r2SCAN run on Ca2Au3Al in Cm finished: elastic constant (C46) = 6.0 GPa
r2SCAN run on Na2MgSiO4 in Pc finished: elastic constant (C11) = 127 GPa, elastic constant (C12) = 35.3 GPa, elastic constant (C13) = 62.2 GPa, elastic constant (C22) = 126 GPa, elastic constant (C23) = 76.3 GPa, elastic constant (C33) = 127 GPa
r2SCAN run on TlTiO(PO4) in Pna21 finished: elastic constant (C44) = 54.1 GPa, elastic constant (C55) = 52.4 GPa, elastic constant (C66) = 44.5 GPa
r2SCAN run on O9P3Sc in Cc finished: elastic constant (C44) = 40.8 GPa, elastic constant (C55) = 43.8 GPa, elastic constant (C66) = 54.7 GPa, elastic constant (C15) = -17.7 GPa, elastic constant (C25) = 1.5 GPa, elastic constant (C35) = 3.6 GPa